{"formula": "IrIn8Bi2", "sg": "P-1", "xc": "r2SCAN", "volume [Å³/atom]": 27}
{"formula": "Ba11In6O3", "sg": "I4/mcm", "xc": "r2SCAN", "volume [Å³/atom]": 34}
{"formula": "Na₃Ga₃GeO₈", "sg": "R-3m, rhombohedral", "xc": "r2SCAN", "electrons per atom (filled shells, Ga 4s)": 0.5, "band centre from the valence band top (filled shells, Ga 4s) [eV]": -4.99, "electrons per atom (filled shells, Ga 4p)": 0.7, "band centre from the valence band top (filled shells, Ga 4p) [eV]": -3.00, "electrons per atom (filled shells, Ge 4s)": 0.6, "band centre from the valence band top (filled shells, Ge 4s) [eV]": -6.64}
{"formula": "CuAuSb₃", "sg": "P-6c2, hexagonal", "xc": "r2SCAN", "nearest neighbours (Au–Au) [Å]": 2.72, "nearest neighbours (Cu–Cu) [Å]": 2.72, "nearest neighbours (Cu–Sb) [Å]": 2.72}
{"formula": "Rb2LiVBr6", "sg": "C2/m", "xc": "r²SCAN+U+rVV10", "quadrupole coupling size (Li) [MHz]": 0.024, "highest NQR line (Li) [MHz]": 0.012, "field gradient Vzz (V) [×10²¹ V/m²]": 7.10, "field gradient's asymmetry (V)": 0.42, "quadrupole coupling size (V) [MHz]": 8.93, "highest NQR line (V) [MHz]": 1.88}
{"formula": "C₄H₃₂Ca₃O₂₆P₂", "sg": "P-1, triclinic", "xc": "r²SCAN + spin-orbit coupling", "r2SCAN gap with the coupling [eV]": 5.53}
{"formula": "CePaCo₂P₂", "sg": "P-3m1, trigonal", "xc": "r2SCAN", "sizes of spin moments (with spin-orbit coupling, Ce) [μB]": 0.61, "sizes of spin moments (with spin-orbit coupling, Co) [μB]": 0.46}
{"formula": "ScTiB₃", "sg": "Cmcm, orthorhombic", "xc": "r2SCAN", "quadrupole coupling size (Ti) [MHz]": 13.3, "highest NQR line (Ti) [MHz]": 2.86}
{"formula": "Pd₂Ag", "sg": "I4/mmm, tetragonal", "xc": "r2SCAN", "reflectance (450 nm) [%]": 55, "reflectance (550 nm) [%]": 62, "reflectance (633 nm) [%]": 65, "reflectance (650 nm) [%]": 66}
{"formula": "Ta₂Co₃Ru₃", "sg": "Pmmm, orthorhombic", "xc": "r2SCAN", "log moment slope with log volume": 2.92, "hydrostatic bulk modulus [GPa]": 228}
{"formula": "YSc₆Hf₂", "sg": "P-6m2, hexagonal", "xc": "r2SCAN", "volume [Å³/atom]": 25}
{"formula": "Y₂RhIr₃Si₄", "sg": "P-4m2, tetragonal", "xc": "r2SCAN", "states at the Fermi level [per eV per atom]": 0.37}
{"formula": "GdIn₃", "sg": "Pm-3m, cubic", "case": "155Gd nuclear gamma resonance (NGR) spectrum", "xc": "r2SCAN", "isomer shift against a source in SmPd3 (Gd) [mm/s]": 0.61, "quadrupole coupling (Gd) [mm/s]": -0.07}
{"formula": "NiIr", "sg": "Pmma, orthorhombic", "xc": "r2SCAN", "nearest neighbours (Ni–Ir) [Å]": 2.55}
{"formula": "KCaAlF6", "sg": "Imma", "xc": "r2SCAN", "mean electron effective mass [m_e]": 0.59}
{"formula": "Ca₂Ga₂Al", "sg": "C2/m, monoclinic", "xc": "r2SCAN", "elastic constant (C11) [GPa]": 85.2, "elastic constant (C12) [GPa]": 40.2, "elastic constant (C13) [GPa]": 26.6, "elastic constant (C22) [GPa]": 83.3, "elastic constant (C23) [GPa]": 30.2, "elastic constant (C33) [GPa]": 89.2}